Simulation summary

We ran r2SCAN on the (107) face of orthorhombic Ga8Tb3 (#71) and found that its work function is 4.12 eV.
We ran r2SCAN on the (001) surface of Ca2Co2GeN (Immm) and found that its work function is 2.53 eV.
We ran r2SCAN on the (401) face of monoclinic In2Ti6O (#12) and found that its work function is 4.01 eV.
When the (131) face of monoclinic Hf6C5 (#12) is calculated with r2SCAN, the work function is 3.54 eV.
When the (112) face of orthorhombic In2IrPr (#63) is calculated with r2SCAN, the work function is 3.87 eV.
We ran PBEsol on the (111) face of cubic InAuTi6 (#200) and found that its work function is 3.80 eV.
We ran r2SCAN on the (10-10) surface of Ti3Rh2In3 (P-62m) and found that its work function is 4.27 eV.
When the (0001) surface of Mg2Pd3Sb (P-3m1) is calculated with r2SCAN, the work function is 4.74 eV.
We ran r2SCAN on the (332) face of tetragonal GaTa4Si (#124) and found that its work function is 4.35 eV.
When the (081) surface of Mg5Zn6 (Cmmm) is calculated with r2SCAN, the work function is 3.82 eV.
We ran r2SCAN+rVV10 on the (041) surface of Zr3RhO (Cmcm) and found that its work function is 3.65 eV.
We ran r2SCAN on the (101) face of orthorhombic Co6Mn5Si (#71) and found that its work function is 4.26 eV.
We ran r2SCAN+rVV10 on the (01-12) face of rhombohedral Zn2Th2Te (#166) and found that its work function is 4.12 eV.
We ran r2SCAN+rVV10 on the (010) face of orthorhombic FeMn3 (#71) and found that its work function is 4.58 eV.
We ran r2SCAN on the (10-1) face of triclinic OsBi6O12 (#2) and found that its work function is 3.89 eV.
We ran r2SCAN+rVV10 on the (221) face of cubic ZnHf (#221) and found that its work function is 4.08 eV.